[PBEsol ΔSCF on r2SCAN+rVV10 geometries] clean, distorted cubic TaN(100) surface, surface Ta atom (bonded to 5 N, and to C of the adsorbate; 0.6 Å below the adsorbate-free surface's top heavy atom) beside intact adsorbed CF3COOH, adsorbate coverage of 0.65 per nm² (remark: its lab check passed, but had no case like this; the thin slab distorts; the surface is metastable, as it has a lower form; the slab is probably too thin, so it may be 0.4 eV off): core-level Ta 4f7/2 binding-energy shift (relative to the substrate's own line) = -0.52 eV